First-principles data

compound  symmetry  system  method  remark  E_surf [J m⁻²]
monoclinic BiCs3Te3(100) slab  C2/c  -  r2SCAN+rVV10  -  0.2
tetragonal AsGaPd5(100) slab  P4/mmm  -  r2SCAN meta-GGA  -  1.3
CsTmCoS3  Cmcm  (011) surface  r2SCAN+rVV10  -  0.6
monoclinic BeO3Si(111) slab  Cc  -  r2SCAN meta-GGA  -  1.1
rhombohedral BeK4Sb2(10-17) slab  R-3m  -  r2SCAN+rVV10  -  0.3
orthorhombic AlGaMgO4(001) slab  Imma  -  r2SCAN meta-GGA  may be polar  1.7
orthorhombic B4ScTa(112) slab  Immm  -  r2SCAN meta-GGA  -  2.9
monoclinic MoO7SrW(001) slab  P21/c  -  r2SCAN meta-GGA  -  0.3
Sb2TeS2  R3m  (01-18) surface  r2SCAN+rVV10  -  0.3
rhombohedral As3Sc5Te2(01-12) slab  R-3m  -  r2SCAN meta-GGA  -  0.9
HfZrCu  C2/m  (001) surface  r2SCAN meta-GGA  -  2.1
hexagonal calcium polonide(10-12) slab  P63/mmc  -  r2SCAN meta-GGA  -  0.5
orthorhombic B3O12PaTa2(131) slab  Fddd  -  r2SCAN meta-GGA  -  0.7
hexagonal Nb3O6Ti(0001) slab  P6322  -  r2SCAN meta-GGA  -  1.3
Li2PtSi3  P63/mmc  (10-11) surface  r2SCAN meta-GGA  -  1.1
cubic AlBaGeLaO6(211) slab  F-43m  -  r2SCAN meta-GGA  -  1.1
KMg2SbP  P4/nmm  (100) surface  r2SCAN+rVV10  -  0.5
hexagonal C3SiV4(20-23) slab  P63/mmc  -  r2SCAN meta-GGA  -  2.1
orthorhombic tin(II) selenide(010) slab  Ama2  -  r2SCAN meta-GGA  -  0.1
orthorhombic S3SiZn(110) slab  C2221  -  r2SCAN+rVV10  -  0.4
rhombohedral Al4C4Hf(0001) slab  R3m  -  r2SCAN meta-GGA  -  1.2
CoNi  Pmma  (111) surface  r2SCAN meta-GGA  -  2.5
cubic F7PSi(210) slab  P213  -  r2SCAN+rVV10  -  0.1
hexagonal InLiSi(10-10) slab  P63mc  -  r2SCAN+rVV10  may be polar  1.0
orthorhombic molybdenum disilicide(111) slab  Cccm  -  r2SCAN meta-GGA  -  2.2
monoclinic IrLaNdO6Rh(201) slab  Cm  -  r2SCAN meta-GGA  may be polar  1.7
Li3BeGeP3  Cm  (100) surface  r2SCAN meta-GGA  -  0.5
tetragonal BeGeN2(101) slab  P-4m2  -  r2SCAN meta-GGA  may be polar  3.2
monoclinic O3PdZn(10-1) slab  C2/m  -  r2SCAN+rVV10  may be polar  1.1
hexagonal B4GeNTi4(0001) slab  P63/mmc  -  r2SCAN meta-GGA  -  2.6
monoclinic SSe8(130) slab  C2  alternate slab termination  r2SCAN+rVV10  -  0.2
orthorhombic B6RuY2(311) slab  Pbam  -  r2SCAN meta-GGA  -  2.4